Computed values

compound  system  theory  remark  total electron ionization cross section at 50 eV [Å²]  total electron ionization cross section at 70 eV [Å²]  total electron ionization cross section at 100 eV [Å²]  total electron ionization cross section at 200 eV [Å²]  total electron ionization cross section at 500 eV [Å²]  total electron ionization cross section at 1000 eV [Å²]
gaseous Nb(NH2)  name: amidoniobium  binary-encounter-Bethe (BEB) theory on Hartree-Fock orbitals with an ωB97M-V threshold  not checked against measurements; Hartree-Fock's electronic state may differ from DFT's  9.04  9.08  8.55  6.58  3.80  2.29
gaseous InMe(NMe2)2  name: bis(dimethylamido)(methyl)indium  binary-encounter-Bethe (BEB) theory on Hartree-Fock orbitals with an ωB97M-V threshold  not checked against measurements  21.3  22.7  22.3  18.0  10.7  6.55
gaseous W(NtBu)  name: (tert-butylimido)tungsten  binary-encounter-Bethe (BEB) theory on Hartree-Fock orbitals with an ωB97M-V threshold  not checked against measurements; Hartree-Fock's electronic state may differ from DFT's  16.9  17.7  17.0  13.4  7.83  4.74
gaseous Ir(NMe2)  name: (dimethylamido)iridium  binary-encounter-Bethe (BEB) theory on Hartree-Fock orbitals with an ωB97M-V threshold  not checked against measurements; Hartree-Fock's electronic state may differ from DFT's  13.8  14.4  14.0  11.1  6.56  3.99